Calculated properties

formula & symmetry & system & method & remark & result \\
\hline
SbS2 & - & Se substituting for S (next to 1 Sb) in a sheet, 1 in 20 & hybrid DFT (HSE06) & doubtful: the cells may differ in a second way, such as a distortion that only some of them made, so their differences needn't come from the stated change & cell length a 3.986 Å; unit-cell parameter b 14.01 Å; change in the in-plane area per atom 3.292 % \\
BiSb2GaSe6 & - & v_Sb^0 defect (5-fold site) in a sheet, 20-atom cell, from the pure elements & DFT (r2SCAN) & - & E_form 0.96 eV \\
tetragonal Cu4Ba2GeSb3 & P-4m2, tetragonal & v_Cu^0 defect (site 3 of 3), 30-atom cell, from the pure elements & DFT (r2SCAN) & - & E_form 0.50 eV \\
tetragonal Pd4Nb (100) surface & I4/m, tetragonal & 9.4 Å film & r2SCAN+rVV10 & - & surface energy 2.46 J/m^2 \\